DFT results

| Crystal | Space group | Case | Theory | Result |
|---|---|---|---|---|
| CoAl2O4 | Fd-3m | double counting: following, kelvin: 600 | PBEsol+DMFT at 600 K, paramagnetic | largest long-lived local moment along one axis in paramagnetic DMFT 2.9 μB; largest DMFT instantaneous on-site magnetic moment (z component) 2.89 μB |
| K6TiTe4 | P63mc | double counting: fixed, kelvin: 600 | PBEsol+DMFT at 600 K with a fixed double counting, paramagnetic | largest long-lived local moment along one axis in paramagnetic DMFT 2.0 μB; largest DMFT instantaneous on-site magnetic moment (z component) 2.17 μB |
| distrontium cuprate | Immm | double counting: following, kelvin: 600 | PBEsol+DMFT at 600 K, paramagnetic | largest long-lived local moment along one axis in paramagnetic DMFT 0.8 μB; largest DMFT instantaneous on-site magnetic moment (z component) 0.92 μB |
| LiNiMnO4 | Imma | double counting: following, kelvin: 600 | PBEsol+DMFT at 600 K, paramagnetic | largest long-lived local moment along one axis in paramagnetic DMFT 2.9 μB; largest DMFT instantaneous on-site magnetic moment (z component) 3.12 μB |
| CrAlLa2O6 | R-3 | double counting: following, kelvin: 600 | PBEsol+DMFT at 600 K, paramagnetic | largest long-lived local moment along one axis in paramagnetic DMFT 2.9 μB; largest DMFT instantaneous on-site magnetic moment (z component) 3.04 μB |
| Cu2OHCl3 | P-1 | double counting: fixed, kelvin: 600 | PBEsol+DMFT at 600 K with a fixed double counting, paramagnetic | largest long-lived local moment along one axis in paramagnetic DMFT 0.7 μB; largest DMFT instantaneous on-site magnetic moment (z component) 0.82 μB |
| CuSrO2 | Cmcm | double counting: following, kelvin: 600 | PBEsol+DMFT at 600 K, paramagnetic | largest long-lived local moment along one axis in paramagnetic DMFT 0.8 μB; largest DMFT instantaneous on-site magnetic moment (z component) 0.93 μB |
| TcMnBr6 | R-3 | double counting: fixed, kelvin: 600 | PBEsol+DMFT at 600 K with a fixed double counting, paramagnetic | largest long-lived local moment along one axis in paramagnetic DMFT 4.6 μB; largest DMFT instantaneous on-site magnetic moment (z component) 4.66 μB |
| SrCoF4 | C2/c | double counting: following, kelvin: 600 | PBEsol+DMFT at 600 K, paramagnetic | largest long-lived local moment along one axis in paramagnetic DMFT 2.9 μB; largest DMFT instantaneous on-site magnetic moment (z component) 2.95 μB |
| InFeMgS4 | Imma | double counting: fixed, kelvin: 600 | PBEsol+DMFT at 600 K with a fixed double counting, paramagnetic | largest long-lived local moment along one axis in paramagnetic DMFT 3.4 μB; largest DMFT instantaneous on-site magnetic moment (z component) 3.53 μB |
| CrMgCs2Cl6 | C2/m | double counting: following, kelvin: 600 | PBEsol+DMFT at 600 K, paramagnetic | largest long-lived local moment along one axis in paramagnetic DMFT 3.9 μB |
| PdCrCl6 | P2/c | - | PBEsol+DMFT at 600 K, paramagnetic | largest long-lived local moment along one axis in paramagnetic DMFT 3.0 μB; DMFT band gap in the paramagnetic phase 0.5 eV |
| Ni3Li2O6 | C2/m | double counting: fixed, kelvin: 600 | PBEsol+DMFT at 600 K with a fixed double counting, paramagnetic | largest long-lived local moment along one axis in paramagnetic DMFT 1.1 μB; largest DMFT instantaneous on-site magnetic moment (z component) 1.48 μB |
| AlCrB2O6 | R-3 | double counting: following, kelvin: 600 | PBEsol+DMFT at 600 K, paramagnetic | largest long-lived local moment along one axis in paramagnetic DMFT 3.0 μB; largest DMFT instantaneous on-site magnetic moment (z component) 3.11 μB |
| MoHfCa2O6 | P21/c | double counting: fixed, kelvin: 600 | PBEsol+DMFT at 600 K with a fixed double counting, paramagnetic | largest long-lived local moment along one axis in paramagnetic DMFT 1.8 μB; largest DMFT instantaneous on-site magnetic moment (z component) 2.15 μB |
| Mg5CoO6 | C2/m | u: 8.7, double counting: following, kelvin: 600 | PBEsol+DMFT at 600 K with U = 8.7 eV, paramagnetic | largest long-lived local moment along one axis in paramagnetic DMFT 2.9 μB; largest DMFT instantaneous on-site magnetic moment (z component) 2.90 μB |